{"formula": "CH2C(CH2)NH adsorbed on the Al/Cu-terminated (001) surface of η2-CuAl, indexed with b < c < a", "xc": "r2SCAN+rVV10//rev-vdW-DF2", "remark": "the same calculation in rev-vdW-DF2 missed its lab check", "reaction energy to form it from the gases CH4, NH3 and H2 [eV]": 1.92}
{"formula": "clean Mo(110) surface", "case": "surface Mo atom (bonded to H and 10 Mo; level with the adsorbate-free surface's top heavy atom; one of 2 alike) beside the adsorbed product of the step AlHMe2 → AlMe2* + H*, surface concentration Γ = 0.89 nm⁻²", "xc": "r2SCAN+rVV10", "remark": "the product may have lower forms", "d_Mo-H [angstrom]": 2.02, "minimum bond distance r_min(Mo–Mo) [angstrom]": 2.66, "longest Mo-Mo bond distance [angstrom]": 3.15}
{"formula": "adsorbed cyclo-CH(O)CHCHCH2CHCH on the (100) surface of rhodium", "xc": "r2SCAN+rVV10//rev-vdW-DF2", "remark": "the same calculation in rev-vdW-DF2 missed its lab check", "reaction energy to form it from the gases H2O, CH4 and H2 [eV]": 5.19}
{"formula": "the reaction TiI4* + Al* → TiI3* + AlI* on Al-terminated γ-TiAl(110) precovered with 17.5 Al per nm²", "case": "1.37 nm² cell", "xc": "optB88-vdW//rev-vdW-DF2", "remark": "the same calculation in rev-vdW-DF2 missed its lab check on clean surfaces' barriers; it binds differently on the clean surface; the clean surface's value is doubtful", "ΔETS relative to the clean surface (gas-phase reference for both) [eV]": -0.93}
{"formula": "CH2CHCH2 adsorbate on RhSi(011) in the MnP structure type (axis setting b < a < c), Si-terminated and precovered with 6.3 Cl atoms per nm²", "case": "periodic surface cell of 1.58 square nanometres", "xc": "RPBE//rev-vdW-DF2", "remark": "the same calculation in rev-vdW-DF2 missed its lab check on clean surfaces", "formation energy (reference species: CH4(g), H2(g)) [eV]": 4.41, "adsorption energy relative to that on the clean surface (positive = destabilized) [eV]": 1.36}
{"formula": "H interstitial in amorphous In-Hf-Zn-O (In:Hf:Zn = 3:1:2)", "case": "site-averaged", "xc": "DD-PBE0", "remark": "a learned potential made the glass; not checked against measurements; some of its traps are shallow in r2SCAN, and may ionise in a larger cell", "relative energy of OH beside two trapped electrons with respect to the hydride (q = -1) [eV]": -0.33}
{"formula": "bare Ta(110) surface", "case": "ordered monolayer of the alcohol C18H38O (R-OH → RO* + ½ H2, R = octadecyl), 2-molecule cell, 5.21 molecules/nm²", "xc": "BEEF-vdW on rev-vdW-DF2 geometries", "remark": "this kind of calculation missed its lab check; such changes were mostly too negative", "coating-induced work function change [eV]": -2.50}
{"formula": "ordered Mg0.5Zn0.5Se", "sg": "P-4m2, tetragonal", "case": "P at an interstitial site (P_i), atomically ordered alloy", "xc": "DD-RSH-CAM", "remark": "the guest may have taken a host atom's site", "nearest-neighbour P–Se distance, charge state +3 [angstrom]": 2.27}
{"formula": "amorphous InGaZnO4 (cooled at 3 K/ps)", "case": "O atom (bonded to 2 In, 1 Ga and 1 Zn at 1.97 to 2.12 Å), defect-free, quenched sample 6", "xc": "r2SCAN with semicore states", "remark": "such values missed their lab check; a learned potential made the glass", "nuclear quadrupole coupling constant C_Q of ¹⁷O [MHz]": -1.83}
{"formula": "wurtzite AlN", "sg": "P63mc", "case": "Re on Al's site, net spin 4 μB at charge 0 and 5 μB at charge -1, in a metastable form at charge 0", "xc": "HISS", "ΔQ (0/-1) [amu^½ Å]": 3.28, "largest shift in atomic position between the relaxed 0 and -1 charge states [angstrom]": 0.26}
{"formula": "PF3 surface species on tetragonal MoSi2(110) with Mo and Si in the outermost layer", "xc": "r2SCAN+rVV10//rev-vdW-DF2", "remark": "the same calculation in rev-vdW-DF2 missed its lab check on binding energies", "Gibbs free energy change on adsorption (harmonic) at 200 °C and 10 Pa [eV]": -0.73, "Gibbs free energy change on adsorption (harmonic) at 300 °C and 10 Pa [eV]": -0.48, "Gibbs free energy change on adsorption (harmonic) at 400 °C and 10 Pa [eV]": -0.24}
{"formula": "amorphous In-Ga-Zn oxide (In:Ga:Zn = 2:3:1)", "case": "O atom (bonded to 3 In and 1 Zn; 2.81 Å from the defect) at an O vacancy (charge +2; the missing O was bonded to 2 In, 1 Ga and 1 Zn; nearest metals In at 2.1 Å, Ga at 2.2 Å, In at 2.3 Å, Zn at 2.6 Å and In at 3.2 Å)", "xc": "r²SCAN", "remark": "such values missed their lab check; a learned potential made the glass", "nuclear quadrupole coupling constant C_Q of ¹⁷O [MHz]": 3.87, "η (EFG)": 0.70}
{"formula": "Pca2_1 Hf0.5Zr0.5O2:(Al,Gd) with 3.12% Al and 3.12% Gd on the cation sublattice and 1.56% charge-compensating V_O on the O sublattice", "case": "relaxed lattice parameters and positions (zero stress), one Hf15Zr15AlGdO63 SQS, no configurational averaging", "xc": "PBEsol", "mean static dielectric constant at fixed strain": 24.5, "clamped static relative permittivity along a (long axis)": 20.6, "b-axis static k value at fixed strain": 26.6, "ε33^S (static, polar axis c)": 26.3}
{"formula": "amorphous oxide of In and Zn in the atomic ratio 1:5", "case": "In atom (bonded to 5 O; 3.37 Å from the defect) at an O vacancy holding two H (charge +2; as one H on metal and a hydroxyl; the missing O was bonded to 4 Zn; nearest metals Zn at 1.9 Å, Zn at 2.0 Å, Zn at 2.2 Å, Zn at 2.4 Å and Zn at 2.7 Å)", "xc": "r²SCAN", "remark": "such values missed their lab check, which had only other elements; a learned potential made the glass", "¹¹⁵In NQCC (C_Q) [MHz]": -162, "η (EFG)": 0.83}
{"formula": "bare, unpassivated (-111) surface of the monoclinic polymorph of ZrO2", "case": "Cl atom (bonded to Si, and to Zr of the surface) of intact adsorbed SiH2Cl2, surface concentration Γ = 0.75 nm⁻²", "xc": "r2SCAN ΔSCF on r2SCAN+rVV10 geometries", "remark": "its lab check passed, but had no case like this; at best metastable, as a reacted form is lower", "EB(Cl 2p3/2) (adsorbate-free surface E_vac = 0, calibrated to one experimental line) [eV]": 204.43}
{"formula": "gas-phase dissociation ZrCl4(NCMe) → ZrCl4 + MeCN", "case": "NCMe: acetonitrile", "xc": "CCSD(T)//ωB97X-D3(BJ)", "remark": "not checked against measurements", "BDE at 0 K [eV]": 0.73}
{"formula": "hydroxylated wurtzite ZnO(0001) with a bridging OH density of 5.6 × 10¹⁴ cm⁻²", "case": "surface Zn atom (bonded to 3 O, and to N of the adsorbate; 1.2 Å below the adsorbate-free surface's top heavy atom; one of 2 alike) beside the adsorbed product of the step O-H* + Sn(tBu)(NMe2)3 → O-Sn(tBu)(NMe2)2* + HNMe2, surface concentration Γ = 0.92 nm⁻²", "xc": "r2SCAN+rVV10", "remark": "the slab has an unscreened polarization field; the product may have lower forms", "smallest bonded Zn–O distance [angstrom]": 1.97, "longest Zn–O bond length [angstrom]": 1.99, "r(Zn_surf–N_ads) [angstrom]": 2.07}
{"formula": "F-43m 3C-SiC with Zn impurities filling 6.25% of the C sites (N_Zn = 3.0×10²¹ cm⁻³)", "case": "periodically doped with neutral impurities, r2SCAN cell parameters from before doping, excluding SOC", "xc": "r²SCAN", "remark": "not checked against measurements; the valence band edge is ill-defined", "calculated band center of the minority-spin Zn p states within the gap relative to E_VBM [eV]": 1.68, "calculated minority-spin Zn p in-gap band minimum relative to the VBM [eV]": 1.37, "calculated E_top of the minority-spin Zn p gap level − E_VBM [eV]": 2.12, "occupation of the Zn p level in the gap, minority spin [%]": 50, "on-site Zn contribution to the minority-channel Zn p state in the forbidden gap [%]": 28}
{"formula": "amorphous SiO2 with 4.1 F per nm²", "case": "etch step (*O)3SiF + CF2(g) → (*O)2SiF-CF2-*O (CF2 inserting into the Si-O back bond), at a site with one Si that starts bonded to F at 1.56, O at 1.61, O at 1.62 and O at 1.64 Å, whose 1.62 Å bond breaks, 1.45 nm² cell", "xc": "r2SCAN+rVV10", "remark": "one patch of a glass that a learned potential made; one site of one small amorphous model; the surface is metastable, as it has a lower form; so low a frequency is only rough", "lower limit for the imaginary reaction-coordinate frequency of the activated complex [cm^-1]": 73}
{"formula": "oxidation of the Si–C bond in low-k OSG (modeled as a Si(OH)F2-CH3 cluster) by H2SO5 in water", "case": "3 more explicit waters, c(etchant) = 1 mol/L, etchant preassembled, oxidation in multiple steps", "xc": "PBE0-D3(BJ)/SMD//B3LYP-D4", "remark": "this method missed its lab check", "complexation free energy at 25 °C (reactant complex minus separated reactants) [kJ mol⁻¹]": 14.5, "free energy of activation from the separated reactants to the first transition state at 25 °C (Si–O bond formation with 2 hydrogen transfers) [kJ mol⁻¹]": 58.9, "Gibbs free energy of the intermediate (adduct) relative to the separated reactants at 25 °C [kJ mol⁻¹]": 58.4, "Gibbs energy of the second transition state relative to the separated reactants (C-O forms, Si-C breaks, O-O breaks and 2 H transfers, 25 °C) [kJ/mol]": 123.2, "Gibbs free energy of the product complex relative to the separated reactants at 25 °C [kJ mol⁻¹]": -314.5}
{"formula": "ordered In0.25Al0.75As", "sg": "P-43m, cubic", "case": "F at an interstitial site (F_i), chemically ordered alloy, growth conditions giving the lowest formation energy, Δμ(F) = -4.75 eV with respect to elemental F", "xc": "r2SCAN with HSE06 band edges", "remark": "a lower state may be missing; not checked against measurements", "ΔEf(q = +1) with the Fermi energy at the VBM [eV]": 2.21, "ΔEf(q = -1) with the Fermi energy at the VBM [eV]": 2.70, "formation energy with the Fermi level at midgap [eV]": 1.62}
{"formula": "atomic Al adsorbed on Al/Co-terminated CoAl(110) precovered with 7.7 Al(CH3) per nm²", "case": "periodic surface cell of 0.91 square nanometres", "xc": "rev-vdW-DF2", "remark": "this method missed its lab check on clean surfaces", "formation energy with respect to Al(s) [eV]": 0.21, "adsorption energy relative to that on the clean surface (positive = destabilized) [eV]": 0.78}
{"formula": "interstitial fluorine near the interface between amorphous HfO2 and the underlying amorphous InGaZn4O7", "case": "3.3 Å into the amorphous InGaZn4O7 from interface 1, bonded to 1 In + 1 Zn at charge -1", "xc": "HSE06", "remark": "one site in one model", "total spin magnetic moment (q = -1) [μB]": 0.00, "minimum bond length at the F atom (F–Zn bond), charge state -1 [angstrom]": 1.994, "IAO atomic charge of F for the defect in charge state -1 [e]": -0.74}
{"formula": "Si dangling bond (backed by three O) with added O near the interface of nitrided SiO2 on Si(001)", "case": "z = 5.9 Å into amorphous SiO2, with z = 0 at interface 1", "xc": "HSE06", "remark": "one site in one model; the site was built around H, so may be tight; a lower structure may be missing; the passivant also bonds to other atoms; not checked against measurements", "energy required to remove the O atom to a free neutral atom at fixed defect charge -1 [eV]": 7.60, "dissociation energy to release a free O atom with the Fermi level at the VBM of Si (positive if bound) [eV]": 5.57, "O detachment energy to a free atom (electron chemical potential at Si midgap, positive if bound) [eV]": 6.31, "BE relative to gas-phase atomic O (EC − EF = 0 in Si, positive = favorable binding) [eV]": 6.87}